{"formula": "individual Nb atom on a free-standing 1H-WS₂ membrane with a single-atom W vacancy", "case": "adsorption site, 80-atom periodic sheet", "xc": "r2SCAN+rVV10", "highest filled level relative to the vacuum (on the atom's side) [eV]": -5.92, "lowest empty level relative to the vacuum (on the atom's side) [eV]": -5.78}
{"formula": "bare Ru(0001) surface", "case": "reaction tBuCOOH → C5H9O2* + H* (by C-H scission; tBuCOOH = pivalic acid), slab cell with a surface area of 1.01 nm²", "xc": "optB88-vdW//r2SCAN+rVV10", "remark": "not checked against measurements", "reaction energy (from the separated reactants to the adsorbed products) [eV]": -0.63}
{"formula": "the reaction WCl6* + H* → WCl5* + HCl* on Si-terminated tetragonal WSi2(112)", "xc": "RPBE//rev-vdW-DF2", "remark": "this method puts whole depositions too far uphill", "reaction energy (each species adsorbed separately) [eV]": 0.74}
{"formula": "single Ti adatom on 1.5% biaxially tensile-strained Cu(111)", "xc": "transition-state theory on RPBE with r2SCAN+rVV10's prefactor", "remark": "not checked against measurements; only a scale, as the barrier is under 3 kT", "rate per path of hopping in the easiest direction (25 °C) [s⁻¹]": 1.4e+12, "rate per path of hopping in the easiest direction (100 °C) [s⁻¹]": 1.4e+12, "rate per path of hopping in the easiest direction (250 °C) [s⁻¹]": 1.5e+12, "rate per path of hopping in the easiest direction (400 °C) [s⁻¹]": 1.6e+12}
{"formula": "bare W(100) surface", "case": "one impact of a neutral 8 eV He atom, incident along the normal, on a line that passes 1.87 Å from W at the top and 1.94 Å from W at the top, slab at 0 K", "xc": "r2SCAN molecular dynamics", "remark": "one trajectory, not a mean", "kinetic energy of the atoms that stay (at the run's end, after 113 fs) [eV]": 0.33, "gain in potential energy (at the run's end, after 113 fs) [eV]": 0.28, "energy carried off by the damping that stands for the surrounding solid (at the run's end, after 113 fs) [eV]": 0.01}
{"formula": "the reaction SiBrI2* → SiBrI* + I* on Si-terminated tetragonal MoSi2(112)", "xc": "rev-vdW-DF2", "remark": "not checked against measurements", "reaction energy (each species adsorbed separately) [eV]": -0.48}
{"formula": "ZnMe2 adsorbed on bare C54-TiSi2(001)", "case": "coverage 0.64 per nm², intact", "xc": "r2SCAN+rVV10", "remark": "the thin slab distorts; the surface is metastable, as it has a lower form", "net Bader charge on the adsorbate [e]": -0.46, "work function change on adsorption [eV]": -0.07}
{"formula": "bare monoclinic HfO2(-111)", "case": "C atom (in C2H5S; bonded to 2 H, C and S) of reacted EtSH (split into C2H5S (on Hf) and H (on O)), coverage 0.76 per nm²", "xc": "PBEsol ΔSCF on r2SCAN+rVV10 geometries", "remark": "its lab check passed, but had no case like this; other products may be lower", "core-level C 1s binding energy (from the vacuum level of the adsorbate-free surface, calibrated to one measured line) [eV]": 290.11}